First-principles data

With DFT-r2SCAN, we obtain for Na4B2O5 [C2/c] (at 300 K) a lattice thermal conductivity (a) of 2.7 W/(m K), a lattice thermal conductivity (b) of 1.9 W/(m K) and a lattice thermal conductivity (c) of 2.1 W/(m K).
Calculations on AgAl5Se8 [P-42m] (at 300 K) with r2SCAN+rVV10 yield a lattice thermal conductivity of 2.7 W/(m K), an isotopically pure lattice thermal conductivity of 2.7 W/(m K), a lattice thermal conductivity in 100 nm grains of 1.9 W/(m K), a lattice thermal diffusivity of 1.7 mm²/s, an isochoric heat capacity of 1.53 MJ/(m³ K) and a heat capacity weighted anharmonic linewidth percent of frequency of 1.7.
Calculations on LiNbO3-type LiOsO3 [R3c] (at 300 K) with DFT-r2SCAN yield a lattice thermal conductivity (a) of 16 W/(m K), a lattice thermal conductivity (b) of 16 W/(m K) and a lattice thermal conductivity (c) of 22 W/(m K).
With DFT-r2SCAN, we obtain for Ba2PtTiO6 [Fm-3m] (at 600 K) a lattice thermal conductivity of 3.7 W/(m K), an isotopically pure lattice thermal conductivity of 3.8 W/(m K), a lattice thermal conductivity in 100 nm grains of 3.0 W/(m K), a lattice thermal diffusivity of 1.2 mm²/s, an isochoric heat capacity of 3.03 MJ/(m³ K) and a heat capacity weighted anharmonic linewidth percent of frequency of 5.0.
Calculations on ZnMnCr4Se8 [F-43m] (at 600 K) with DFT-r2SCAN yield a lattice thermal conductivity of 5.2 W/(m K), an isotopically pure lattice thermal conductivity of 5.3 W/(m K), a lattice thermal conductivity in 100 nm grains of 3.0 W/(m K), a lattice thermal diffusivity of 2.7 mm²/s, an isochoric heat capacity of 1.92 MJ/(m³ K) and a heat capacity weighted anharmonic linewidth percent of frequency of 1.6.
With r2SCAN+rVV10, we obtain for GeSeS [Pmm2] (at 300 K) a lattice thermal conductivity of 17 W/(m K), an isotopically pure lattice thermal conductivity of 18 W/(m K), a lattice thermal conductivity in 100 nm grains of 11 W/(m K), a lattice thermal diffusivity of 11 mm²/s, an isochoric heat capacity of 1.56 MJ/(m³ K) and a heat capacity weighted anharmonic linewidth percent of frequency of 0.90.
Calculations on WC-type MoN [P-6m2] (at 600 K) with DFT-r2SCAN (remark: metallic, and in good metals electrons carry most of the heat; the lattice part leaves out scattering by electrons, so may be too high) yield a lattice thermal conductivity of 7.4 W/(m K), an isotopically pure lattice thermal conductivity of 7.6 W/(m K), a lattice thermal conductivity in 100 nm grains of 6.0 W/(m K), a lattice thermal diffusivity of 1.9 mm²/s, an isochoric heat capacity of 3.87 MJ/(m³ K) and a heat capacity weighted anharmonic linewidth percent of frequency of 6.6.
Calculations on Al2GeO4F2 [Pnma] (at 300 K) with DFT-r2SCAN yield a lattice thermal conductivity of 22 W/(m K), an isotopically pure lattice thermal conductivity of 22 W/(m K), a lattice thermal conductivity in 100 nm grains of 11 W/(m K), a lattice thermal diffusivity of 7.8 mm²/s, an isochoric heat capacity of 2.78 MJ/(m³ K) and a heat capacity weighted anharmonic linewidth percent of frequency of 0.69.